Co7Ge2Si16 (R-3m)
functional: DFT (r2SCAN)
shear modulus G: 66 GPa
E: 173 GPa

K2MgNb2O4F6 (Fmm2)
functional: r2SCAN+rVV10
shear modulus G: 37 GPa
E: 93 GPa

LiZr3Al2N (Fd-3m)
functional: DFT (r2SCAN)
shear modulus G: 84 GPa
E: 204 GPa

AlV2O4 (P2_1/m)
functional: DFT (r2SCAN)
shear modulus G: 87 GPa
E: 228 GPa

Fe8Co16Sn7Si (Fm-3m)
functional: DFT (r2SCAN)
shear modulus G: 88 GPa
E: 228 GPa

ThIrGe (P6_3/mmc)
functional: DFT (r2SCAN)
shear modulus G: 29 GPa
E: 81 GPa

Cd4Se3S (I-42m)
functional: DFT (r2SCAN)
shear modulus G: 16 GPa
E: 43 GPa

TlPt3O4 (Fm-3m)
functional: DFT (r2SCAN)
shear modulus G: 48 GPa
E: 131 GPa